We ran HSE12 on SnLa2Br2 [R-3m, No. 166] (under biaxial strain of +2% in the (0001) plane) and found that its calculated E_gap is 0.9 eV.